DFT results

Within r2SCAN+U, Ga1 Mo1 O3 (space group R32) is found to have a mean atomic volume of 10.8 Å³/atom.
Bi1 Mn1 Rh2 (space group Fm-3m) was studied in DFT (r2SCAN), where its formation energy per atom equals -0.20 eV/atom.
Within r2SCAN+rVV10, I6 Li2 Tc1 (space group P-31m) is found to have a mass density of 4.95 g/cm3, a signed distance to the hull of all other phases (positive above) of 6 meV per atom and an E_coh of 2.81 eV/atom.
C3S2Cl4 (space group Cmcm) was studied in hybrid DFT (HSE06), where its calculated band gap equals 2.41 eV.
Within r2SCAN+U, olivine CoPO4 is found to have a mass density of 3.82 g/cm3 and a signed distance to the hull of all other phases (positive above) of 53 meV per atom.
Ga1 Ge1 Te1 (space group R-3m) was studied in hybrid DFT (HSE06), where its calculated E_g (direct) equals 0.90 eV.
CaTa3C4 (space group R-3m) was studied in DFT (r2SCAN), where its mass density equals 10.80 g/cm3, its signed distance to the hull of all other phases (positive above) equals 90 meV per atom, its E_coh equals 7.54 eV/atom and its density of states at the Fermi level equals 0.30 per eV per atom.
Fe7 Li7 Mo2 O16 (space group C2/m) was studied in r2SCAN+U, where its magnetic moment per atom equals 0.34 Bohr magnetons per atom.